{"compound": "corundum (Al₂O₃)", "system": "La substitutional on Al adjacent to a La substitutional on Al (La_Al–La_Al), charge +1, spin 1/2, about C1 symmetry, nucleus: Al with 6 O at 1.81 to 1.97 Å, 1.97 Å from the atom with the most spin", "method": "DD-PBE0 on HSE06 geometries", "remark": "the isotropic part lacks core polarization", "²⁷Al isotropic hyperfine coupling constant [MHz]": -9.24, "axial part b of the aluminum-27 hyperfine interaction (A∥ = A_iso + 2b) [MHz]": 2.30}
{"compound": "wurtzite AlN", "space_group": "P63mc", "system": "Ga on Al's site next to interstitial N, charge +2, spin 1/2, about C1 symmetry, nucleus: Al with 4 N at 1.83 to 1.95 Å, 2.79 Å from the atom with the most spin", "method": "PBEsol on HSE06 geometries", "remark": "the isotropic part lacks core polarization", "²⁷Al isotropic hyperfine coupling constant [MHz]": 53.9, "axial part b of the aluminum-27 hyperfine interaction (A∥ = A_iso + 2b) [MHz]": 8.81}
{"compound": "4H-SiC", "space_group": "P63mc", "system": "Al on Si's site next to Cl on C's site, 4H polytype, charge +1, spin 1/2, on the hexagonal site of C and the hexagonal site of Si, about Cs symmetry, nucleus: Al with 3 C at 1.91 Å and 1 Cl at 2.30 Å, part of the defect, 3.88 Å from the atom with the most spin", "method": "PBEsol on HSE06 geometries", "remark": "the isotropic part lacks core polarization", "²⁷Al isotropic hyperfine coupling constant [MHz]": 1.51, "axial part b of the aluminum-27 hyperfine interaction (A∥ = A_iso + 2b) [MHz]": 0.10}